{"formula": "Sr2ZnO3", "sg": "C2/c, no. 15", "case": "(001) slab, t_film = 17.7 Å", "xc": "TASK", "ionization potential (IP) [eV]": 4.3}
{"formula": "HfSnO4", "case": "(001) slab, ~10 Å thick, indexed on the ordered crystal's axes, outermost O replaced by S", "xc": "PBEsol", "ionization potential (IP) [eV]": 6.7}
{"formula": "ordered Mg0.5Zn0.5Se", "sg": "Pna21, no. 33", "case": "(100) slab, t_film = 10.6 Å", "xc": "r²SCAN+rVV10", "ionization potential (IP) [eV]": 6.2}
{"formula": "Sr2ZnPAs", "sg": "Cmc21, no. 36", "case": "(110) slab, t_film = 4.1 Å", "xc": "HISS", "ionization potential (IP) [eV]": 3.6}